Computed values

r²SCAN gives a neutral As vacancy in CuPt-ordered GaAlAs2 (R3m) (site 3a at 0 0 0.62, As-rich) a formation energy before geometry optimization of 4.36 eV and a change in total magnetic moment of 1 μB. r²SCAN with HSE06 band edges predicts that the point defect V_S in Ag2Ga2S3Se (C2) (4c site (0.25, 0.23, 0.29)) has an unpaired electron number in the q = +2 state of 0.00, an unpaired electron number in the q = 0 state of 0.00 and an unpaired electron number in the q = -1 state of 1. r²SCAN+rVV10 gives Cs2CrCl4 (cesium tetrachlorochromate(II)) (I4/mmm) a ΔE_f of -2.02 eV/atom. CCSD(T) embedded in RPA+ predicts that O migration by the vacancy mechanism in GeO2 (rutile, charge +2) (remark: not checked against measurements) has an activation energy for one hop over the second-shortest distance (2.68 Å) of 1.73 eV. r²SCAN gives the (110) face of Fe4P12U (Im-3) (outermost layer 2 P, subsurface Fe2P2, from the bulk band edges) a CBM depth below vacuum of 4.77 eV. HSE gives the (001) face of MoTe2 (molybdenum ditelluride) (Cmce) (outermost layer Te, subsurface Mo, pattern: 1 of 2 that end so, from the bulk band edges) a VBM depth below vacuum of 5.15 eV. In the lab, MoTe2 (P63/mmc) shows an ionisation energy of 4.9 eV ((0001) face, photoemission). r²SCAN+U gives the (100) face of rutile-type nickel fluoride (outermost layer F, subsurface Ni, from the bulk band edges) a CBM depth below vacuum of 4.10 eV. r²SCAN gives the point defect V_Pd^0 in In4LaPd (Cmcm) (Pd-rich) a formation energy before geometry optimization of 1.96 eV and a change in total magnetic moment of 0.0 μB. HSE predicts that an In_Hf-Sn_Hf pair in monoclinic hafnium oxide (remark: shallow levels aren't counted) has a lowest stable charge state q_min of -3 e. r²SCAN predicts that a random alloy of Al2.533Sb1.467C3 (R-3m) (remark: The cell didn't keep the structure that is given, since its atoms moved up to 1.2 Å from their sites, so its values are those of a distorted form) has a mixing enthalpy of 68.1 meV/atom, a regular-solution interaction parameter of 0.513 eV per shared site, a ρ_calc of 4.59 g/cm^3 and a deviation from Vegard's law, (V − V_Vegard)/V_Vegard of 2.4 %. HSE predicts that the (100) face of Ca2O5S (C2/m) (outermost layer O, subsurface 2 O, S, O, Ca and Ca, from the bulk band edges) has a VBM depth below vacuum of 7.98 eV. r²SCAN with HSE06 band edges gives the point defect V_O in AgO3Te (P2_1/m) (4f position, fractional coordinates 0.26, 0.06, 0.72) a no-phonon line energy for electron trapping by the defect in charge state -1 of 1.43 eV, a structural relaxation energy after a defect of charge -1 captures an electron of 1.06 eV, an average phonon energy ⟨ħω⟩ for electron trapping at a defect of charge -1 of 46 meV and a configuration-coordinate crossing-point barrier for electron capture by the -1 charge state of 0.03 eV. r²SCAN+rVV10 predicts that the (10-11) surface of AgSbTe2 (R-3m) (ending in half a plane of Ag over Te) has a Δz of surface Ag (positive away from the slab center) of -1.80 angstrom. r²SCAN with HSE06 band edges gives the point defect F_O in C2CaO6Sr (Pmc2_1) (2b position, fractional coordinates 0.5, 0.15, 0.88, optimal growth conditions for forming the defect) an energy of defect formation with the Fermi level at the gap centre of 2.37 eV. r²SCAN+rVV10 gives Cl7In3S (P3m1) a cell volume per atom of 25.6 A^3/atom. HSE predicts that the (110) face of MnSe4Zn3 (I-42m) (outermost layer Zn2Se2, subsurface ZnMnSe2, from the bulk band edges) has a CBM depth below vacuum of 3.84 eV.